Computed values

- K2Pd3Ga [P63/mmc]: r²SCAN magnetization M 0.00 Bohr magnetons per atom
- AlGaS₃ [R-3m]: HSE06+D3 ΔH_f -1.01 eV per atom
- LiVO2(OH)2 [Fdd2]: DD-r2SCANH calculated VBM–CBM gap 6.64 eV
- NV⁻ in diamond with side Ge at (+2, +2, +2)% strain: ΔSCF r2SCAN with Berry-phase dipoles Stark dipole (z component) 1.51 D
- Ga₃IrSc [Pm-3m]: r²SCAN ΔH_f -0.70 eV per atom
- Th₃YN₅ [P3m1]: HSE calculated VBM–CBM gap 2.14 eV
- ordered CsI₀.₂₅Cl₀.₇₅ [Im-3m]: an optimally tuned hybrid with spin-orbit coupling calculated VBM–CBM gap 7.26 eV
- IrOsPa₆Ba₂ [Fm-3m], (110) surface: r²SCAN (remark: perhaps lowered by a distortion) surface energy per unit area 0.56 J/m^2
- HgKSbSe₃ [P2₁/c]: r2SCAN+rVV10 volumetric mass density 5.60 g cm⁻³, energy of cohesion 2.71 eV per atom
- ReTiHf₂ [Fm-3m], (100) surface: r2SCAN+rVV10 surface energy per unit area 2.52 J/m^2
- chalcopyrite BeCN2 [I-42d]: r²SCAN volumetric mass density 3.34 g cm⁻³, energy of cohesion 5.71 eV per atom
- Y2SnI2 [R-3m]: optB86b-vdW atomic volume 34.4 Å³/atom